{"formula": "reduced-density amorphous InGaZnO4 (ρ = 4.75 g cm⁻³)", "case": "O atom (bonded to 1 In, 1 Ga and 1 Zn; 2.95 Å from the defect) at an O vacancy (charge 0; the missing O was bonded to 1 In, 1 Ga and 1 Zn; nearest metals In at 1.5 Å, Zn at 1.7 Å, Ga at 2.7 Å, Zn at 2.9 Å and Zn at 3.5 Å)", "xc": "LAK on r2SCAN geometries", "remark": "such values missed their lab check; a learned potential made the glass; includes a lasting rearrangement of the glass", "C_Q(¹⁷O) [MHz]": 3.50}